compound, case, method, remark, "solute binding energy relative to an interstitial site in bulk Ru, negative if bound [eV]"
H at the Ru(0001)/O-terminated α-quartz SiO2(0001) coincidence interface, "most stable interstitial site, one solute atom per 0.82 nm², matched at 13:4 surface cells, rotated by 13.9°, SiO2 strained by -0.9% and -0.9%", r2SCAN, "not checked against measurements; an idealized interface, with no sites tried inside the SiO2; includes a shift of the silica, which depends on the coverage", -1.33